Calculated properties

| Compound | Space group | Method | Electron effective mass [m0] |
|---|---|---|---|
| AcUHfO6 | P-31c | r²SCAN+U | 6.70 |
| CoSn(BO3)2 | R-3, No. 148 | r²SCAN+U | 0.88 |
| YAgTe2 | P-421m, No. 113 | r²SCAN+rVV10 | 0.54 |
| PbAtBr2 | C2/m | r²SCAN+rVV10 | 2.70 |
| MgZn2MoN4 | I-42m, No. 121 | r2SCAN meta-GGA | 0.69 |
| AgAuAl2Te4 | I-42m, No. 121 | r²SCAN+rVV10 | 0.13 |
| C13H17FO2 | C2, No. 5 | r²SCAN+rVV10 | 4.70 |
| BaCa2PtO5 | Immm | r2SCAN meta-GGA | 0.34 |
| CsYCdF6 | Imma, No. 74 | r2SCAN meta-GGA | 0.60 |
| Tl3Cd2MnF9 | P-3m1, No. 164 | r²SCAN+U | 0.60 |
| Sn2TeSe3 | Pm | r²SCAN+rVV10 | 0.39 |
| KCaAsS4 | P21/m, No. 11 | r²SCAN+rVV10 | 0.94 |
| BaCr2Se4 | Pmmn | r²SCAN+rVV10 | 1.70 |
| CsH2PO4 | P21, No. 4 | r2SCAN meta-GGA | 0.48 |
| Ba2PaIrS6 | Fm-3m | r2SCAN meta-GGA | 4.10 |
| AgCu5F12 | P-1, No. 2 | r2SCAN meta-GGA | 17.00 |
| Cs3CePm2S6 | C2/m | r²SCAN+rVV10 | 0.56 |
| Cs4Rb2Zn2O5 | Cm, No. 8 | r2SCAN meta-GGA | 0.42 |
| YSe3O9 | Cc, No. 9 | r2SCAN meta-GGA | 25.00 |
| Zn2FeV3O8 | R-3m, No. 166 | r²SCAN+U | 6.40 |
| Cu2HfSeS2 | C2/m, No. 12 | r2SCAN meta-GGA | 0.84 |
| Na5NpS5 | C2/m | r2SCAN meta-GGA | 5.80 |
| CaLaCuGaO5 | Cm | r2SCAN meta-GGA | 1.50 |
| Li6OCl4 | R-3c | r2SCAN meta-GGA | 0.51 |
| KBe2P3O10 | C2/c, No. 15 | r2SCAN meta-GGA | 0.56 |
| OsOF5 | Pnma, No. 62 | r²SCAN+rVV10 | 12.00 |
| ZnAsF5 | C2/c | r2SCAN meta-GGA | 4.30 |
| C9H9N3O5 | P-1, No. 2 | r²SCAN+rVV10 | 3.90 |
| C8H8N2O4S2 | P21/c, No. 14 | r²SCAN+rVV10 | 2.10 |
| KRaBiO4 | I4mm, No. 107 | r2SCAN meta-GGA | 0.67 |
| MgMn2(PO4)2 | C2, No. 5 | r²SCAN+U | 0.52 |
| BaMn2O4(O2)2 | Fddd | r2SCAN meta-GGA | 6.80 |